DFT results

[AM05] KScRu2O6 (P4/mmm): density of states N(E) averaged over approximately E_F ± 0.2 eV = 0.590 states/eV per atom
[MACE-MPA-0 (machine-learned potential)] CuVO3 (Im-3), (111) biaxial strain, ε = +0.8% (remark: doubtful: the cells may differ in a second way, such as a distortion that only some of them made, so their differences needn't come from the stated change): average volume per atom = 10.1 A^3/atom
[HSE] PbLaFeSnO6 (Pc) (remark: not the ground state): ΔE_f = -2.02 eV per atom
[GGA-PBEsol] Ru2Sn3Pb (Fmm2): density of states N(E) averaged over approximately E_F ± 0.2 eV = 0.734 states/eV per atom, arithmetic mean of the Voigt and Reuss shear moduli = 62.63 GPa, Young's modulus E in the Hill approximation = 161.4 GPa, ν_VRH = 0.289, v_L (polycrystal) = 4.433 km/s, polycrystalline transverse sound velocity = 2.416 km/s
[DFT-LDA] H2CdF4 (C2/m), at 2.5 GPa: electron band mass = 0.46 m0
[r2SCAN+rVV10] InSnBi (P-43m), on the lattice of AuSnBi (remark: doubtful): density of states N(E) averaged over approximately E_F ± 0.4 eV = 0.487 states/eV per atom
[TPSS] InVF6 (Fm-3m): spin polarization near the Fermi level = 100 %, largest local magnetic moment (spin contribution) = 1.843 μ_B
[r2SCAN+rVV10] rhombohedral Sb2Se3 (R-3m): computed minimum vertical band gap = 0.147 eV [measured: Sb2Se3 (orthorhombic, Pnma): smallest direct gap 1.17 eV (298 K)]
[r²SCAN] Ga3AlBP5 (R3m): ΔE_f = -0.39 eV per atom
[DFT-LDA] ZrPd2Si3 (I4/mmm) (remark: doubtful: it includes the strain energy of another functional's geometry): ΔE_f = -0.66 eV per atom
[MACE-MPA-0 (machine-learned potential)] NiCu2Al4 (Cmmm): ΔE_f = -0.32 eV per atom
[r2SCAN+rVV10+SOC] C4H6N2S2Sn (Pmmn): computed minimum vertical band gap = 4.173 eV
[HSE] LiLu2FeO6 (R-3), 120° spin spiral: computed band-gap energy = 2.58 eV
[r²SCAN] AlNb4Mo5 (P4/mmm): lattice parameter a = 3.271 angstrom, c lattice constant = 15.40 angstrom, volumetric mass density = 8.851 g/cm3, average distance from each atom to its closest neighbor = 2.766 angstrom
[MVS] HgTl2PbBr4 (C2/m), (100) biaxial strain, ε = -1.5%: electron band mass = 0.34 m0
[DFT-LDA] GdLi2Au3 (P4/mmm): computed band-gap energy = 0.00 eV